When Fe13Ge3 [Pm-3m] is calculated with HSE12s, the density of states within about 0.4 eV of the Fermi level is 0.288 states/eV per atom, the spin polarisation near the Fermi level is -27.91 % and the largest spin moment on one atom is 3.229 μB.
We ran DFT (PBEsol) on Ru3PtPdNi7 [Pmmm, no. 47] (using the Fe3PtPdNi7 cell parameters) and found that its density of states within about 0.4 eV of the Fermi level is 1.674 states/eV per atom.
When Ga5B3N7As [P3m1, no. 156] is calculated with DFT-LDA, the density of states within about 0.4 eV of the Fermi level is 0.094 states/eV per atom.
We ran HSE06 hybrid DFT on ZrSi3 [Pm-3m] and found that its density of states within about 0.4 eV of the Fermi level is 0.386 states/eV per atom.
We ran DFT-LDA on NbWS5 [P21/m] and found that its density of states within about 0.4 eV of the Fermi level is 0.169 states/eV per atom.
When NiVO4 [C2/m, no. 12] (+3% strain along [010], no Poisson relaxation) is calculated with r2SCAN+rVV10, the density of states within about 0.4 eV of the Fermi level is 0.198 states/eV per atom, the spin polarisation near the Fermi level is 90.52 % and the largest spin moment on one atom is 0.944 μB.
When Ni7Zn3 [C2/m, no. 12] (ferromagnetic order) is calculated with DFT-LDA, the density of states within about 0.4 eV of the Fermi level is 1.150 states/eV per atom, the spin polarisation near the Fermi level is -17.12 % and the largest spin moment on one atom is 0.239 μB.
We ran DFT (PBEsol) on Sr3Pd7Cu2 [R-3m] (at 2.5 GPa) and found that its density of states within about 0.4 eV of the Fermi level is 0.441 states/eV per atom.
When NbW2Al [I4/mmm, no. 139] is calculated with r2SCAN+SOC, the density of states within about 0.4 eV of the Fermi level is 0.846 states/eV per atom.
We ran optPBE-vdW on Mn3Zn11 [Immm] (-3% biaxial strain in the (001) plane, other dimensions held) and found that its density of states within about 0.4 eV of the Fermi level is 0.519 states/eV per atom, its spin polarisation near the Fermi level is -22.93 % and its largest spin moment on one atom is 2.964 μB.
We ran DFT-LDA on Fe3Pd8 [C2/m, no. 12] and found that its density of states within about 0.4 eV of the Fermi level is 0.982 states/eV per atom, its spin polarisation near the Fermi level is -35.84 % and its largest spin moment on one atom is 3.142 μB.
We ran DFT (PBEsol) on FeWSe4 [P2/c, no. 13] and found that its density of states within about 0.4 eV of the Fermi level is 0.580 states/eV per atom.
When Fe2TlTe3 [Cmcm, no. 63] (udud magnetic order) is calculated with r2SCAN meta-GGA, the density of states within about 0.4 eV of the Fermi level is 0.334 states/eV per atom and the largest spin moment on one atom is 2.635 μB.
When Mg3WAu12 [P4/mmm, no. 123] is calculated with TM, the density of states within about 0.4 eV of the Fermi level is 0.580 states/eV per atom.
When LaCoNiGa5 [C2/m, no. 12] is calculated with HSE12, the density of states within about 0.4 eV of the Fermi level is 0.266 states/eV per atom.
We ran r2SCAN+rVV10 on ScICl [P1, no. 1] (under biaxial strain of +1.5% in the (001) plane) (remark: doubtful: the average over energy may be far from the value at the Fermi level itself, and can even change the other way) and found that its density of states within about 0.4 eV of the Fermi level is 0.561 states/eV per atom.
When D8m W5Si3 is calculated with optB88-vdW, the density of states within about 0.4 eV of the Fermi level is 0.568 states/eV per atom.
When Sr2Mg2SiGa [P2_1/m, no. 11] is calculated with DFT (PBEsol), the density of states within about 0.4 eV of the Fermi level is 0.420 states/eV per atom.
We ran r2SCAN meta-GGA on Zr2Ti3Ge4 [P2_1/c, no. 14] (under biaxial strain of +0.8% in the (001) plane) and found that its density of states within about 0.4 eV of the Fermi level is 0.588 states/eV per atom, its energy relative to the unstrained cell is 1.939 meV/atom and its mean in-plane stress, positive in tension is 2.386 GPa.
When L12 PtNi3 [Pm-3m] (no spin) is calculated with DFT-LDA, the density of states within about 0.4 eV of the Fermi level is 2.036 states/eV per atom.
When ordered Al0.25Ga0.75SnS [Pm, no. 6] (at a pressure of 3 GPa) is calculated with r2SCAN+rVV10 (remark: doubtful: the cells may differ in a second way, such as a distortion that only some of them made, so their differences needn't come from the stated change), the density of states within about 0.4 eV of the Fermi level is 0.269 states/eV per atom.
When ordered NbVRuAl0.75Ga0.25 [P-43m, no. 215] (using the Nb4Mn4Ru4Al3Ga cell parameters) is calculated with r2SCAN meta-GGA, the density of states within about 0.4 eV of the Fermi level is 0.197 states/eV per atom, the spin polarisation near the Fermi level is -11.98 % and the largest spin moment on one atom is 2.301 μB.
When BaFePtO6 [P-31c, no. 163] (spin-unpolarized) is calculated with DFT (PBEsol), the density of states within about 0.4 eV of the Fermi level is 0.782 states/eV per atom and the energy relative to the ferromagnetic start is 411.9 meV per Fe atom.
When Zr4NiGa [P4/mcc, no. 124] (at a pressure of 3 GPa) is calculated with SCAN+rVV10, the density of states within about 0.4 eV of the Fermi level is 1.155 states/eV per atom.